First-principles data

We ran HSE06 on Ba6ScCr(BO3)6 [R-3] and found that its calculated smallest direct gap is 5.41 eV, its calculated density is 4.92 g/cm³ and its E_hull (compound itself excluded from the hull) is -9 meV atom⁻¹.
We ran PBEsol on the (100) surface plane of rock-salt dysprosium phosphide and found that its surface formation energy is 0.87 J/m2.
We ran HSE06 on TiNbSbO₆ [P-1, no. 2] and found that its calculated smallest direct gap is 3.45 eV, its calculated band gap including spin-orbit coupling is 3.44 eV, its calculated density is 5.39 g/cm³ and its E_hull (compound itself excluded from the hull) is 16 meV atom⁻¹.
When Ca₄Mg₃H₁₄ (calcium magnesium hydride) [P-62m, no. 189] is calculated with r²SCAN, the calculated density is 1.79 g/cm³, the E_hull (compound itself excluded from the hull) is 1 meV atom⁻¹ and the atomization energy per atom is 2.70 eV atom⁻¹.
When Rb₄In₂S₅ (rubidium indium sulfide) [P-1, no. 2] is calculated with r²SCAN, the modulus of rigidity is 8 GPa and the elastic modulus is 21 GPa.
When Ca₂FeTaO₆ (calcium iron tantalum oxide) [P2₁/c, no. 14] is calculated with r2SCAN+U, the total magnetic moment per atom is 0.00 μB/atom.
We ran a fit to the RPA's screening (on r2SCAN's bands) on Ag2HgSiSe4 [I-42m] and found that its inverse screening radius is 1.20 Å⁻¹.
When CoSn₃Ge₈Te₁₂ [P1, no. 1] is calculated with r2SCAN+rVV10, the calculated density is 6.24 g/cm³, the E_hull (compound itself excluded from the hull) is 88 meV atom⁻¹, the atomization energy per atom is 3.30 eV atom⁻¹ and the DOS at EF is 0.24 per eV per atom.
When the (100) surface plane of Sm₄O₄Se₃ [Amm2, no. 38] (against: Si) is calculated with r2SCAN+rVV10 (remark: a learned potential puts a cut that couldn't be used 0.13 J/m² lower; 4f levels left out), the semilocal ionisation potential IP = E_vac − EV is 5.00 eV and the CBM depth below vacuum (semi-local functional) is 3.38 eV.
We ran r²SCAN on Hf₃AlGe₅ (hafnium aluminum germanide) [Amm2, no. 38] and found that its modulus of rigidity is 82 GPa and its elastic modulus is 201 GPa.
We ran r²SCAN on the (100) surface plane of Ce-Mg-Ni compound CeMgNi₄ [F-43m, no. 216] and found that its H adsorption energy (r2SCAN) is -0.80 eV, its S adsorption energy (r2SCAN) is -2.99 eV and its r2SCAN adsorption energy of H relative to that of S is 2.19 eV.
When Y₂SnI₂ (yttrium tin iodide) [R-3m, no. 166] (scheme: MBD-FI, parts: layers) is calculated with HSE06+TS (on r2SCAN+rVV10's structures), the HSE06+TS exfoliation energy is 19.8 meV/Å².